{"formula": "the reaction Al(dmap)Cl2* → AlCl2* + dmap* on Al-terminated Ni2Al3(10-11)", "case": "dmap: 1-dimethylamino-2-propoxide", "xc": "harmonic transition-state theory on optB88-vdW//rev-vdW-DF2", "remark": "the same calculation in rev-vdW-DF2 missed its lab check on barriers; DFT didn't follow the whole path", "lg(k_fwd/s⁻¹) at 200 °C": 1.7, "lg(k_fwd/s⁻¹) at 300 °C": 3.8, "lg(k_fwd/s⁻¹) at 400 °C": 5.2, "log₁₀(k_−1/s⁻¹), reverse step, per site with θ = 1 for each reacting adsorbate, T = 300 °C": 3.8, "log10 of the reaction probability per gas-surface collision at 300 °C": 0.0}
{"formula": "the reaction Co(iPr-amd)2* → Co(iPr-amd)* + iPr-amd* on Si-terminated CoSi2(111)", "case": "iPr-amd: N,N'-diisopropylacetamidinate", "xc": "harmonic transition-state theory on RPBE//rev-vdW-DF2", "remark": "may be bound too weakly, as this method favours another spin; the reactant is unbound in this method, so this means little", "lg(k_fwd/s⁻¹) at 200 °C": 10.0, "lg(k_fwd/s⁻¹) at 300 °C": 10.4, "lg(k_fwd/s⁻¹) at 400 °C": 10.7}
{"formula": "the reaction Cu(acac)2* → Cu(CH3C(O)CHC(CH2)O)(acac)* + H* on Al-terminated θ-CuAl2(001)", "case": "acac: acetylacetonate", "xc": "harmonic transition-state theory on r2SCAN+rVV10//rev-vdW-DF2", "remark": "the same calculation in rev-vdW-DF2 missed its lab check on barriers; the surface itself rearranges; it probably has a faster way to split", "lg(k_fwd/s⁻¹) at 200 °C": 0.3, "lg(k_fwd/s⁻¹) at 300 °C": 2.6, "lg(k_fwd/s⁻¹) at 400 °C": 4.2}
{"formula": "elementary step Ir(cyclo[CH2CH2CHCHCH2CHCHCH])(MeCp)(ads) → Ir(MeCp)(ads) + cyclo[CH2CH2CHCHCH2CHCHCH](ads) on Ir(100)", "xc": "harmonic transition-state theory on optB88-vdW//rev-vdW-DF2", "remark": "the same calculation in rev-vdW-DF2 missed its lab check on barriers; an adsorbate's ring lies on the surface, and has nearly left its metal; close to its periodic image, so may depend on the cell's size; DFT didn't follow the whole path", "lg(k_fwd/s⁻¹) at 200 °C": 1.7, "lg(k_fwd/s⁻¹) at 300 °C": 3.6, "lg(k_fwd/s⁻¹) at 400 °C": 5.0}
{"formula": "the reaction SiCl4* → SiCl3* + Cl* on Si-terminated Mo3Si(110) precovered with 11.8 N per nm²", "case": "1.35 nm² cell", "xc": "harmonic transition-state theory on optB88-vdW//rev-vdW-DF2", "remark": "the same calculation in rev-vdW-DF2 missed its lab check on clean surfaces' barriers; the surface itself rearranges; the layer rearranges into a lower form than its reference; the layer has a lower arrangement that the search missed; counts from the reactant's rearranged layer; may include a further rebuilding of the surface", "lg(k_fwd/s⁻¹) at 200 °C": 7.4, "lg(k_fwd/s⁻¹) at 300 °C": 8.2, "lg(k_fwd/s⁻¹) at 400 °C": 8.8}
{"formula": "the reaction CH3OH* → CH3O* + H* on Rh(111) precovered with 1.9 (EtCp) per nm²", "case": "1.57 nm² cell", "xc": "harmonic transition-state theory on RPBE//rev-vdW-DF2", "lg(k_fwd/s⁻¹) at 200 °C": 2.0, "lg(k_fwd/s⁻¹) at 300 °C": 3.7, "lg(k_fwd/s⁻¹) at 400 °C": 4.9, "log₁₀(k_−1/s⁻¹), reverse step, per site with θ = 1 for each reacting adsorbate, T = 300 °C": 7.9}
{"formula": "reaction NiCp(NO)* → Ni(NO)* + (Cp)* on Si-terminated NiSi2(111) precovered with 7.8 H per nm²", "case": "1.15 nm² cell", "xc": "harmonic transition-state theory on rev-vdW-DF2", "remark": "this method missed its lab check on clean surfaces' barriers; the layer rearranges into a higher form than its reference, and a lower one may exist; the path may rise further; only an estimate, as no saddle converged; may be too fast, as any rise to the separated fragments isn't counted", "lg(k_fwd/s⁻¹) at 200 °C": -0.6, "lg(k_fwd/s⁻¹) at 300 °C": 1.8, "lg(k_fwd/s⁻¹) at 400 °C": 3.5, "log10 of the reactive sticking probability at 300 °C, assuming no blocking by the layer": -11.3}
{"formula": "reaction RuO(PhEt)* → RuO* + PhEt* on Ru(10-11)", "case": "PhEt: ethylbenzene", "xc": "harmonic transition-state theory on RPBE//rev-vdW-DF2", "remark": "an adsorbate's ring lies on the surface, and has nearly left its metal", "lg(k_fwd/s⁻¹) at 200 °C": 11.5, "lg(k_fwd/s⁻¹) at 300 °C": 11.8, "lg(k_fwd/s⁻¹) at 400 °C": 11.9}
{"formula": "Al(N(CH3)2)3I* ⟶ Al(N(CH3)2)3* + I* over Al/Cu-terminated η2-CuAl(001) (cell axes b < c < a)", "xc": "harmonic transition-state theory on RPBE//rev-vdW-DF2", "lg(k_fwd/s⁻¹) at 200 °C": 8.1, "lg(k_fwd/s⁻¹) at 300 °C": 9.1, "lg(k_fwd/s⁻¹) at 400 °C": 9.8, "log₁₀(k_−1/s⁻¹), reverse step, per site with θ = 1 for each reacting adsorbate, T = 300 °C": 2.5}
{"formula": "surface reaction CCHCH2CHCCHCH2CO_ads → CCHCH2CHCCHCHCO_ads + H_ads on single-crystal Pt(111)", "xc": "harmonic transition-state theory on r2SCAN+rVV10//rev-vdW-DF2", "remark": "the same calculation in rev-vdW-DF2 missed its lab check on barriers", "lg(k_fwd/s⁻¹) at 200 °C": 5.6, "lg(k_fwd/s⁻¹) at 300 °C": 6.9, "lg(k_fwd/s⁻¹) at 400 °C": 7.8, "log₁₀(k_−1/s⁻¹), reverse step, per site with θ = 1 for each reacting adsorbate, T = 300 °C": 3.2}
{"formula": "the reaction SiI3* → SiI2* + I* on Si-terminated hexagonal MoSi2(10-11)", "xc": "harmonic transition-state theory on optB88-vdW//rev-vdW-DF2", "remark": "the same calculation in rev-vdW-DF2 missed its lab check on barriers; the surface itself rearranges; an adsorbate has partly split; further bonds break past the saddle", "lg(k_fwd/s⁻¹) at 200 °C": 12.1, "lg(k_fwd/s⁻¹) at 300 °C": 12.2, "lg(k_fwd/s⁻¹) at 400 °C": 12.3}
{"formula": "scission of Zr(CH3O)(CH3)* into Zr(CH3O)* and CH3* on Al-terminated ZrAl3 (110) in the D0₂₃ (ZrAl3-type) structure", "xc": "harmonic transition-state theory on RPBE//rev-vdW-DF2", "remark": "the saddle has no imaginary mode on a rigid slab", "lg(k_fwd/s⁻¹) at 200 °C": 6.1, "lg(k_fwd/s⁻¹) at 300 °C": 7.3, "lg(k_fwd/s⁻¹) at 400 °C": 8.2, "log₁₀(k_−1/s⁻¹), reverse step, per site with θ = 1 for each reacting adsorbate, T = 300 °C": 6.8}